DFT results

A surface Zn atom (bonded to 3 O, and to N of the adsorbate; 1.1 Å below the adsorbate-free surface's top heavy atom) beside the adsorbed product of the step OH* + aniline → NHPh* + H2O on hydroxylated wurtzite ZnO(0001) (5.6 bridging OH/nm²) (adsorption density 0.92 nm⁻²) was studied in r²SCAN+rVV10 (remark: the slab has an unscreened polarization field; the product may have lower forms), where its shortest Zn–O bond length equals 2.01 Å, its longest Zn–O bond length equals 2.04 Å and its distance from surface Zn to the bonded N atom of the adsorbate equals 1.95 Å.
Within r²SCAN+rVV10, a surface Zn atom (bonded to 3 O, and to O of the adsorbate; 3.4 Å below the adsorbate-free surface's top heavy atom) beside the adsorbed product of the step O-Zr(NEtMe)3* + H2O → O-Zr(NEtMe)2(OH)* + HNEtMe (earlier: Zr(NEtMe)4 binds at O-H and loses NEtMe as HNEtMe) on amorphous InGaZnO4 with 6.9 OH per nm² (coverage 0.86 per nm²) (remark: one small patch, and a learned potential made the glass; the surface is metastable, as it has a lower form; the product may have lower forms) is found to have a shortest Zn–O bond length of 1.89 Å, a longest Zn–O bond length of 2.02 Å and a distance from surface Zn to the bonded O atom of the adsorbate of 1.97 Å.